DFT results

Calculations on the reaction Ir(cod)(Cp)* + H* → Ir(cod)* + CpH* on Ir(111) (cod: 1,5-cyclooctadiene) with harmonic transition-state theory on rev-vdW-DF2 (remark: this method missed its lab check on barriers; the path may rise further; only an estimate, as no saddle converged) yield a log₁₀(k1/s⁻¹), forward step, per site with θ = 1 for each adsorbed reactant, T = 200 °C of -0.7, a log₁₀(k1/s⁻¹), forward step, per site with θ = 1 for each adsorbed reactant, T = 300 °C of 1.6, a log₁₀(k1/s⁻¹), forward step, per site with θ = 1 for each adsorbed reactant, T = 400 °C of 3.3 and a 300 °C reverse rate constant per site at unit coverages, log10(k/s⁻¹) of -18.6.
Calculations on the reaction cyclo[C(CHCH3)CHCHCHCHCH]* → cyclo[C(CHCH2)CHCHCHCHCH]* + H* on Mo(110) with harmonic transition-state theory on optB88-vdW//rev-vdW-DF2 (remark: the same calculation in rev-vdW-DF2 missed its lab check on barriers) yield a log10 of the forward rate constant in s⁻¹ at 200 °C of 9.9, a log10 of the forward rate constant in s⁻¹ at 300 °C of 10.5, a log10 of the forward rate constant in s⁻¹ at 400 °C of 10.8 and a 300 °C reverse rate constant per site at unit coverages, log10(k/s⁻¹) of 4.1.
With harmonic transition-state theory on rev-vdW-DF2, we obtain for CH₃CH₂CH₂CH* → CH₃CH₂CH₂C* + H* on Co/Si-terminated CoSi(100) (remark: this method missed its lab check on barriers) a log10 of the forward rate constant in s⁻¹ at 200 °C of 7.2, a log10 of the forward rate constant in s⁻¹ at 300 °C of 8.2, a log10 of the forward rate constant in s⁻¹ at 400 °C of 9.0 and a 300 °C reverse rate constant per site at unit coverages, log10(k/s⁻¹) of 9.6.
Calculations on the reaction Al(CH3)* + H* → Al* + CH4* on Al/Ir-terminated IrAl(110) with harmonic transition-state theory on RPBE//rev-vdW-DF2 yield a log₁₀(k1/s⁻¹), forward step, per site with θ = 1 for each adsorbed reactant, T = 200 °C of -9.7, a log₁₀(k1/s⁻¹), forward step, per site with θ = 1 for each adsorbed reactant, T = 300 °C of -5.9, a log₁₀(k1/s⁻¹), forward step, per site with θ = 1 for each adsorbed reactant, T = 400 °C of -3.3 and a 300 °C reverse rate constant per site at unit coverages, log10(k/s⁻¹) of 1.8.
With harmonic transition-state theory on rev-vdW-DF2, we obtain for the surface reaction Al(CH₃)₂* + TiF₄* → Al(CH₃)₂F* + TiF₃* on the Al-terminated γ-TiAl(110) surface (remark: this method missed its lab check on barriers) a log₁₀(k1/s⁻¹), forward step, per site with θ = 1 for each adsorbed reactant, T = 200 °C of 7.1, a log₁₀(k1/s⁻¹), forward step, per site with θ = 1 for each adsorbed reactant, T = 300 °C of 8.0, a log₁₀(k1/s⁻¹), forward step, per site with θ = 1 for each adsorbed reactant, T = 400 °C of 8.6 and a 300 °C reverse rate constant per site at unit coverages, log10(k/s⁻¹) of 11.0.
Calculations on c-[C(C)CHCHCHCH]* + O* → c-[C(C)CCHCHCH]* + OH* on Rh(111) with harmonic transition-state theory on RPBE//rev-vdW-DF2 yield a log₁₀(k1/s⁻¹), forward step, per site with θ = 1 for each adsorbed reactant, T = 200 °C of -3.8, a log₁₀(k1/s⁻¹), forward step, per site with θ = 1 for each adsorbed reactant, T = 300 °C of -0.8, a log₁₀(k1/s⁻¹), forward step, per site with θ = 1 for each adsorbed reactant, T = 400 °C of 1.3 and a 300 °C reverse rate constant per site at unit coverages, log10(k/s⁻¹) of 4.5.
Calculations on the reaction Si3H8* → SiH3SiH2* + SiH3* on Si-terminated tetragonal MoSi2(112) precovered with 12.1 O per nm² (in-plane cell area 1.24 nm²) with harmonic transition-state theory on r²SCAN+rVV10//rev-vdW-DF2 (remark: the same calculation in rev-vdW-DF2 missed its lab check on clean surfaces' barriers; the surface itself rearranges; the layer has a lower arrangement that the search missed; may include a further rebuilding of the surface; a lower path, on which other bonds change too, may exist; only an estimate, as no saddle converged) yield a log10 of the forward rate constant in s⁻¹ at 200 °C of -1.8, a log10 of the forward rate constant in s⁻¹ at 300 °C of 0.6, a log10 of the forward rate constant in s⁻¹ at 400 °C of 2.4 and a 300 °C reverse rate constant per site at unit coverages, log10(k/s⁻¹) of 1.7.
Calculations on TiI₄* dissociation to TiI₃* and I* on C54-phase TiSi₂(131) with mixed Si/Ti termination (indexed with a < b < c) with harmonic transition-state theory on RPBE//rev-vdW-DF2 (remark: the saddle has no imaginary mode on a rigid slab; it probably has a faster way to split) yield a log10 of the forward rate constant in s⁻¹ at 200 °C of 12.6, a log10 of the forward rate constant in s⁻¹ at 300 °C of 12.6, a log10 of the forward rate constant in s⁻¹ at 400 °C of 12.6, a 300 °C reverse rate constant per site at unit coverages, log10(k/s⁻¹) of 4.8 and a log10 of the reactive sticking coefficient at 300 °C of 0.0.
With harmonic transition-state theory on RPBE//rev-vdW-DF2, we obtain for Al–ligand bond scission in Al(N(CH₃)₂)Cl* yielding AlCl* and N(CH₃)₂* on the Al/Co-terminated (110) surface of CoAl a log10 of the forward rate constant in s⁻¹ at 200 °C of 5.0, a log10 of the forward rate constant in s⁻¹ at 300 °C of 6.3, a log10 of the forward rate constant in s⁻¹ at 400 °C of 7.2 and a 300 °C reverse rate constant per site at unit coverages, log10(k/s⁻¹) of 9.2.
Calculations on the reaction NH* + O* → OH* + N* on Si-terminated NiSi2(111) with harmonic transition-state theory on r²SCAN+rVV10//rev-vdW-DF2 (remark: the same calculation in rev-vdW-DF2 missed its lab check on barriers; a lower minimum lies just before the saddle) yield a log₁₀(k1/s⁻¹), forward step, per site with θ = 1 for each adsorbed reactant, T = 200 °C of 13.0, a log₁₀(k1/s⁻¹), forward step, per site with θ = 1 for each adsorbed reactant, T = 300 °C of 13.1 and a log₁₀(k1/s⁻¹), forward step, per site with θ = 1 for each adsorbed reactant, T = 400 °C of 13.1.
With harmonic transition-state theory on optB88-vdW//rev-vdW-DF2, we obtain for the reaction cyclo[CH(SiI)CHCHCHCH]* → cyclo[CH(Si)CHCHCHCH]* + I* on Si-terminated Mo3Si(110) (remark: the same calculation in rev-vdW-DF2 missed its lab check on barriers) a log10 of the forward rate constant in s⁻¹ at 200 °C of 12.2, a log10 of the forward rate constant in s⁻¹ at 300 °C of 12.7, a log10 of the forward rate constant in s⁻¹ at 400 °C of 13.0 and a 300 °C reverse rate constant per site at unit coverages, log10(k/s⁻¹) of 11.0.
With harmonic transition-state theory on RPBE//rev-vdW-DF2, we obtain for the reaction CH3NH* → CH3N* + H* on Al/Ni-terminated NiAl(110) a log10 of the forward rate constant in s⁻¹ at 200 °C of 5.7, a log10 of the forward rate constant in s⁻¹ at 300 °C of 7.0, a log10 of the forward rate constant in s⁻¹ at 400 °C of 8.0 and a 300 °C reverse rate constant per site at unit coverages, log10(k/s⁻¹) of 4.6.
With harmonic transition-state theory on optB88-vdW//rev-vdW-DF2, we obtain for the reaction Si(CH3)(N(C(CH3)(NCH3))(CH3))* → Me-amd* + SiCH3* on Ru(0001) (Me-amd: N,N'-dimethylacetamidinate) (remark: the same calculation in rev-vdW-DF2 missed its lab check on barriers) a log10 of the forward rate constant in s⁻¹ at 200 °C of 10.8, a log10 of the forward rate constant in s⁻¹ at 300 °C of 11.3, a log10 of the forward rate constant in s⁻¹ at 400 °C of 11.7 and a 300 °C reverse rate constant per site at unit coverages, log10(k/s⁻¹) of 7.6.
With harmonic transition-state theory on RPBE//rev-vdW-DF2, we obtain for opening of the adsorbed cyclo[CCCHCHCH] ring into CHCHCHCC* on Al-terminated Al₃Ta(110) a log10 of the forward rate constant in s⁻¹ at 200 °C of -1.8, a log10 of the forward rate constant in s⁻¹ at 300 °C of 0.8, a log10 of the forward rate constant in s⁻¹ at 400 °C of 2.7 and a log10(k_−1/s⁻¹), reverse step, T = 300 °C of 2.0.
Calculations on the reaction AlH3(N(CH3)3)* → AlH2(N(CH3)3)* + H* on Al-terminated RuAl(100) precovered with 22.3 Ru per nm² (in-plane cell area 1.07 nm²) with harmonic transition-state theory on RPBE//rev-vdW-DF2 (remark: a bond is so stretched that an adsorbate may be little more than its pieces; the program warned about an electronic state; a pose with a barely broken bond is lower; an adsorbed state may be short-lived; it may split as it lands; the layer is metastable; may be too fast, as any rise to the separated fragments isn't counted) yield a log10 of the forward rate constant in s⁻¹ at 200 °C of 11.6, a log10 of the forward rate constant in s⁻¹ at 300 °C of 11.9 and a log10 of the forward rate constant in s⁻¹ at 400 °C of 12.1.
With harmonic transition-state theory on RPBE//rev-vdW-DF2, we obtain for CH₃N* → CH₃* + N* on the Si-terminated NbSi₂(101̄2) surface (remark: the surface itself rearranges) a log10 of the forward rate constant in s⁻¹ at 200 °C of -5.7, a log10 of the forward rate constant in s⁻¹ at 300 °C of -2.3, a log10 of the forward rate constant in s⁻¹ at 400 °C of 0.1 and a 300 °C reverse rate constant per site at unit coverages, log10(k/s⁻¹) of -5.7.
With harmonic transition-state theory on r²SCAN+rVV10//rev-vdW-DF2, we obtain for the reaction HCN(a) → CN(a) + H(a) on IrSi(011), Si termination, b < a < c axis convention (remark: the same calculation in rev-vdW-DF2 missed its lab check on barriers) a log10 of the forward rate constant in s⁻¹ at 200 °C of 2.9, a log10 of the forward rate constant in s⁻¹ at 300 °C of 4.7, a log10 of the forward rate constant in s⁻¹ at 400 °C of 6.0, a 300 °C reverse rate constant per site at unit coverages, log10(k/s⁻¹) of 4.6 and a log10 of the reactive sticking coefficient at 300 °C of 0.0.
Calculations on scission of surface-bound Ti(NH₃)Br into surface-bound TiBr and NH₃ on the N/Ti termination of TiN(100) with harmonic transition-state theory on optB88-vdW//rev-vdW-DF2 (remark: the same calculation in rev-vdW-DF2 missed its lab check on barriers) yield a log10 of the forward rate constant in s⁻¹ at 200 °C of 6.9, a log10 of the forward rate constant in s⁻¹ at 300 °C of 7.9 and a log10 of the forward rate constant in s⁻¹ at 400 °C of 8.6.
With harmonic transition-state theory on RPBE//rev-vdW-DF2, we obtain for CH₃CHCH₂(a) → CH₃CCH₂(a) + H(a) on the Si-terminated (112) face of the tetragonal polymorph of WSi₂ a log10 of the forward rate constant in s⁻¹ at 200 °C of -1.4, a log10 of the forward rate constant in s⁻¹ at 300 °C of 1.1, a log10 of the forward rate constant in s⁻¹ at 400 °C of 2.9, a 300 °C reverse rate constant per site at unit coverages, log10(k/s⁻¹) of -2.3 and a log10 of the reactive sticking coefficient at 300 °C of -12.3.
Calculations on the reaction SiCl₃I(a) → SiCl₂I(a) + Cl(a) on PtSi(011), Si termination, b < a < c axis convention with harmonic transition-state theory on RPBE//rev-vdW-DF2 (remark: further bonds break past the saddle; the reactant is unbound in this method, so this means little) yield a log10 of the forward rate constant in s⁻¹ at 200 °C of 6.7, a log10 of the forward rate constant in s⁻¹ at 300 °C of 7.8 and a log10 of the forward rate constant in s⁻¹ at 400 °C of 8.6.
With harmonic transition-state theory on r²SCAN+rVV10//rev-vdW-DF2, we obtain for the reaction Ni(CH2CHCH2)(Cp)* + O* → Ni(CH2CHCH)(Cp)* + OH* on Ni(111) (remark: the same calculation in rev-vdW-DF2 missed its lab check on barriers) a log₁₀(k1/s⁻¹), forward step, per site with θ = 1 for each adsorbed reactant, T = 200 °C of 4.7, a log₁₀(k1/s⁻¹), forward step, per site with θ = 1 for each adsorbed reactant, T = 300 °C of 6.0, a log₁₀(k1/s⁻¹), forward step, per site with θ = 1 for each adsorbed reactant, T = 400 °C of 7.0 and a 300 °C reverse rate constant per site at unit coverages, log10(k/s⁻¹) of -9.5.
With harmonic transition-state theory on optB88-vdW//rev-vdW-DF2, we obtain for the reaction HMe-amd* → Me-amd* + H* on Ru/Si-terminated CsCl-type RuSi(110) (HMe-amd: N,N'-dimethylacetamidine, Me-amd: N,N'-dimethylacetamidinate) (remark: the same calculation in rev-vdW-DF2 missed its lab check on barriers) a log10 of the forward rate constant in s⁻¹ at 200 °C of 7.6, a log10 of the forward rate constant in s⁻¹ at 300 °C of 8.4, a log10 of the forward rate constant in s⁻¹ at 400 °C of 9.0, a 300 °C reverse rate constant per site at unit coverages, log10(k/s⁻¹) of 5.3 and a log10 of the reactive sticking coefficient at 300 °C of 0.0.